## Al<sub>7</sub>P<sub>4</sub>Sb<sub>3</sub> (R3m), on the lattice of Ga7P4Sb3
PET-OMAD-S (machine-learned potential) results
lowest q = 0 optical phonon frequency ν<sub>opt</sub> (minus sign if imaginary): 33.64 cm⁻¹